Computed values

compound, system, functional, remark, 0 K bond dissociation energy [eV]
removal of PF3 from gaseous Fe(CO)4(PF3) to leave Fe(CO)4, -, B2GP-PLYP-D3(BJ)//ωB97X-D3(BJ), not checked against measurements; the double hybrid and the other functionals disagree; a ground state's spin is unsure; spin-contaminated, 3.42
gas-phase dissociation Co(CO)2(NO)(py) → Co(CO)2(py) + NO, py: pyridine, ωB97M-V//ωB97X-D3(BJ), not checked against measurements; spin-contaminated, 1.77
gas-phase dissociation PdCl2(tmeda) → PdCl(tmeda) + Cl, tmeda: tetramethylethylenediamine, B2GP-PLYP-D3(BJ)//ωB97X-D3(BJ), not checked against measurements, 3.38
the gas-phase dissociation PH(NEtMe)2 → P(NEtMe)2 + H, -, r²SCAN-D4//ωB97X-D3(BJ), not checked against measurements, 3.06
gas-phase dissociation VCl3(NEt2) → VCl3 + NEt2, -, r²SCAN-D4//ωB97X-D3(BJ), not checked against measurements, 2.93
YCl(NiPr2) + Cl channel of gas-phase YCl2(NiPr2) dissociation, -, ωB97M-V//ωB97X-D3(BJ), not checked against measurements, 5.54
gas-phase dissociation LaCl2(NHtBu) → LaCl(NHtBu) + Cl, -, B2GP-PLYP-D3(BJ)//ωB97X-D3(BJ), not checked against measurements, 5.33
gas-phase dissociation Hf(allyl)(NMe2)3 → Hf(allyl)(NMe2)2 + NMe2, -, r²SCAN-D4//ωB97X-D3(BJ), not checked against measurements, 3.28
gas-phase dissociation Co(CO)2(NO)(py) → Co(CO)2(NO) + pyridine, py: pyridine, r²SCAN-D4//ωB97X-D3(BJ), not checked against measurements, 1.30
gas-phase dissociation TiCl4(py) → TiCl4 + pyridine, py: pyridine, B2GP-PLYP-D3(BJ)//ωB97X-D3(BJ), not checked against measurements, 0.73
gas-phase dissociation Fe(CO)4(PMe3) → Fe(CO)3(PMe3) + CO, -, ωB97M-V//ωB97X-D3(BJ), not checked against measurements; the double hybrid and the other functionals disagree; a ground state's spin is unsure, 1.53
TiF3(OH2) + F channel of gas-phase TiF4(OH2) dissociation, -, CCSD(T)//ωB97X-D3(BJ), not checked against measurements; some of this molecule's thresholds have a large triples correction, 5.52